formula & symmetry & system & method & remark & isotropic hyperfine constant a of the ¹H nucleus [MHz] & T(¹H) (A∥ = A_iso + 2T) [MHz] & N↑ − N↓ in the atom's Voronoi cell [electrons] \\
\hline
wurtzite AlN & P63mc & Ca on Al's site next to interstitial H, charge -1, spin 1/2, about Cs symmetry, nucleus: H with 3 Al at 2.00 to 2.10 Å, 4 N at 2.13 to 2.29 Å and 1 Ca at 2.27 Å, part of the defect and with the most spin & r2SCAN on HSE06 geometries & this charge is never the stable one & 1062 & 2.58 & 0.485 \\
hafnium oxide & Pca2_1 & substitutional Mg on the Hf site next to interstitial H (Mg_Hf–H_i), charge 0, spin 1/2, about C1 symmetry, nucleus: H with 1 O at 0.98 Å, 1 Mg at 2.16 Å and 1 Hf at 2.52 Å, part of the defect, 2.99 Å from the atom with the most spin & HSE06 & this charge is never the stable one; the electron may be partly the host's own & -0.24 & 2.37 & 0.000 \\